First-principles data

compound	symmetry	system	functional	small-strain longitudinal modulus [GPa]
GaAs	#216	under uniaxial strain perpendicular to (100), in-plane lattice parameters fixed	r2SCAN meta-GGA	116
LiTaO₃	#161	structure type LiNbO₃, uniaxial strain ⊥ (112̄0), laterally clamped	r2SCAN meta-GGA	249
W	#229	under uniaxial strain perpendicular to (110), in-plane lattice parameters fixed	r2SCAN meta-GGA	540
Ga2O3	C2/m	β-gallia-type structure, axes b < c < a, β = 104°, in uniaxial strain normal to (100), lateral lattice held	r2SCAN meta-GGA	241
Si₃N₄	#176	β-Si₃N₄ prototype, uniaxial strain ε_zz with z ⊥ (112̄0), ε_xx = ε_yy = ε_xy = 0	r2SCAN meta-GGA	440
TaN	P-6m2	WC-type structure, in uniaxial strain normal to (11-20), lateral lattice held	r2SCAN meta-GGA	677
Ge	#227	under uniaxial strain perpendicular to (110), in-plane lattice parameters fixed	r2SCAN meta-GGA	151
HfO₂	#14	baddeleyite-type, a < b < c setting, β = 100°, uniaxial strain ⊥ (010), no lateral cell relaxation	r2SCAN meta-GGA	446
InP	#216	under uniaxial strain perpendicular to (111), in-plane lattice parameters fixed	r2SCAN meta-GGA	129
NiAl	Pm-3m	in uniaxial strain normal to (100), lateral lattice held	r2SCAN meta-GGA	234
AlN	#186	wurtzite phase, strained uniaxially along the (112̄0) normal, zero transverse strain	r2SCAN meta-GGA	411
Mo	#229	under uniaxial strain perpendicular to (100), in-plane lattice parameters fixed	r2SCAN meta-GGA	487